Simulation summary

Compound  Symmetry  System  Theory  Remark  Result  measured
hexagonal IrAl3  P63/mmc, no. 194  300 K  r2SCAN  metallic, and in good metals electrons carry most of the heat; the lattice part leaves out scattering by electrons, so may be too high  κel at 300 K from the Wiedemann–Franz relation 28 W m-1 K-1; lattice thermal conductivity along the a axis 5.0 W m-1 K-1; κph ∥ b 5.0 W m-1 K-1; κph ∥ c 5.6 W m-1 K-1  -
tau-MnAl  -  300 K  r2SCAN  metallic, and in good metals electrons carry most of the heat; the lattice part leaves out scattering by electrons, so may be too high  Wiedemann–Franz estimate of the electron thermal conductivity in PBEsol at 300 K 52 W m-1 K-1; lattice thermal conductivity along the a axis 28 W m-1 K-1; κph ∥ b 28 W m-1 K-1; κph ∥ c 26 W m-1 K-1  -
hexagonal Ti5Si3  -  300 K  r2SCAN  metallic, and in good metals electrons carry most of the heat; the lattice part leaves out scattering by electrons, so may be too high  κel at 300 K from the Wiedemann–Franz relation 16 W m-1 K-1; phononic part of the thermal conductivity 16 W m-1 K-1; lattice thermal conductivity κl in the absence of isotopic disorder 17 W m-1 K-1; κL at 100 nm grain size 9.5 W m-1 K-1; phonon thermal diffusivity Dph 6.7 mm²/s; volumetric specific heat at constant volume 2.34 MJ/(m³ K); anharmonic phonon linewidth as a percentage of phonon frequency (weighted by heat capacity) 0.51  thermal conductivity 15.2 W/(m K) (298 K)
A15 Nb3Te  -  300 K  r2SCAN  metallic, and in good metals electrons carry most of the heat; the lattice part leaves out scattering by electrons, so may be too high  κel at 300 K from the Wiedemann–Franz relation 22 W m-1 K-1; phononic part of the thermal conductivity 21 W m-1 K-1; lattice thermal conductivity κl in the absence of isotopic disorder 22 W m-1 K-1; κL at 100 nm grain size 14 W m-1 K-1; phonon thermal diffusivity Dph 9.8 mm²/s; volumetric specific heat at constant volume 2.14 MJ/(m³ K); anharmonic phonon linewidth as a percentage of phonon frequency (weighted by heat capacity) 0.28  -
MnCu3  Pm-3m  at 300 K  r2SCAN  metallic, and in good metals electrons carry most of the heat; the lattice part leaves out scattering by electrons, so may be too high  Wiedemann–Franz estimate of the electron thermal conductivity in PBEsol at 300 K 49 W m-1 K-1; phononic part of the thermal conductivity 6.5 W m-1 K-1; lattice thermal conductivity κl in the absence of isotopic disorder 6.6 W m-1 K-1; κL at 100 nm grain size 5.6 W m-1 K-1; phonon thermal diffusivity Dph 2.1 mm²/s; volumetric specific heat at constant volume 3.16 MJ/(m³ K); anharmonic phonon linewidth as a percentage of phonon frequency (weighted by heat capacity) 1.9  -
delta′-Ti2N  I41/amd, no. 141  300 K  r2SCAN  metallic, and in good metals electrons carry most of the heat; the lattice part leaves out scattering by electrons, so may be too high  κel at 300 K from the Wiedemann–Franz relation 19 W m-1 K-1; phononic part of the thermal conductivity 47 W m-1 K-1; lattice thermal conductivity κl in the absence of isotopic disorder 51 W m-1 K-1; κL at 100 nm grain size 22 W m-1 K-1; phonon thermal diffusivity Dph 19 mm²/s; volumetric specific heat at constant volume 2.52 MJ/(m³ K); anharmonic phonon linewidth as a percentage of phonon frequency (weighted by heat capacity) 0.40  -
BaNb4O6  P4/mmm  at 300 K  r2SCAN  metallic, and in good metals electrons carry most of the heat; the lattice part leaves out scattering by electrons, so may be too high  κel at 300 K from the Wiedemann–Franz relation 29 W m-1 K-1; lattice thermal conductivity along the a axis 14 W m-1 K-1; κph ∥ b 14 W m-1 K-1; κph ∥ c 6.8 W m-1 K-1  -
L12 TaRh3  -  300 K  r2SCAN  metallic, and in good metals electrons carry most of the heat; the lattice part leaves out scattering by electrons, so may be too high  κel at 300 K from the Wiedemann–Franz relation 87 W m-1 K-1; phononic part of the thermal conductivity 23 W m-1 K-1; lattice thermal conductivity κl in the absence of isotopic disorder 23 W m-1 K-1; κL at 100 nm grain size 17 W m-1 K-1; phonon thermal diffusivity Dph 8.6 mm²/s; volumetric specific heat at constant volume 2.72 MJ/(m³ K); anharmonic phonon linewidth as a percentage of phonon frequency (weighted by heat capacity) 0.35  -